First-principles data

We ran PET-OMat-S (machine-learned potential) on Zn6BeS7 (space group R3m) and found that its lowest zone-centre optic mode frequency (negative when imaginary) is 39.70 cm⁻¹.
When Pt9ScMg2 (space group R-3m) is calculated with MACE-MPA-0 (machine-learned potential), the lowest zone-centre optic mode frequency (negative when imaginary) is -42.15 cm⁻¹.
We ran DFT (LDA) on Cu4IrNb (space group F-43m) and found that its lowest zone-centre optic mode frequency (negative when imaginary) is 109.1 cm⁻¹.
When AcLaBa2O4Br2 (space group Amm2) is calculated with MACE-MPA-0 (machine-learned potential), the lowest zone-centre optic mode frequency (negative when imaginary) is 30.08 cm⁻¹.
We ran DFT-PBEsol on Hf2BiNaO6 (space group C2/m) and found that its lowest zone-centre optic mode frequency (negative when imaginary) is 12.98 cm⁻¹, its direction-averaged optical dielectric constant is 4.061 and its static refractive index n(0) averaged over directions is 2.015.
When Ga4AuPt3 (space group P4/mmm) is calculated with PET-OMAD-S (machine-learned potential) (remark: doubtful: it relaxed to a cell whose proportions differ from the given one's by over 8%), the lowest zone-centre optic mode frequency (negative when imaginary) is 26.11 cm⁻¹.
We ran DFT-PBEsol on BaSb4 (space group P21/c) and found that its lowest zone-centre optic mode frequency (negative when imaginary) is -25.31 cm⁻¹.
We ran SevenNet-l3i5 (machine-learned potential) on Ni5Co (space group Cmmm) and found that its lowest zone-centre optic mode frequency (negative when imaginary) is 181.7 cm⁻¹.
We ran PET-OMat-S (machine-learned potential) on CrGeF4 (space group C2/c) (remark: not the ground state) and found that its lowest zone-centre optic mode frequency (negative when imaginary) is -174.0 cm⁻¹.
We ran MACE-MPA-0 (machine-learned potential) on Pt2SrSiGe (space group I4mm) and found that its lowest zone-centre optic mode frequency (negative when imaginary) is 25.02 cm⁻¹.
We ran HSEsol on AgNiTi4 (space group P4/mmm) and found that its lowest zone-centre optic mode frequency (negative when imaginary) is 100.1 cm⁻¹.
We ran PET-MAD-S 1.6+D3(BJ) (machine-learned potential) on CH4 (space group I-43m) and found that its lowest zone-centre optic mode frequency (negative when imaginary) is 164.8 cm⁻¹.
We ran MACE-MPA-0 (machine-learned potential) on Sc2YO3 (space group P-3m1) and found that its lowest zone-centre optic mode frequency (negative when imaginary) is 113.9 cm⁻¹.
When PbTaY (space group P4/nmm) is calculated with DFT-PBEsol, the lowest zone-centre optic mode frequency (negative when imaginary) is 60.79 cm⁻¹.
When W2GaC (space group P63/mmc) is calculated with SevenNet-0 (machine-learned potential), the lowest zone-centre optic mode frequency (negative when imaginary) is 27.00 cm⁻¹.
When PtAg4 (space group R-3m) is calculated with MACE-MPA-0 (machine-learned potential), the lowest zone-centre optic mode frequency (negative when imaginary) is 35.65 cm⁻¹.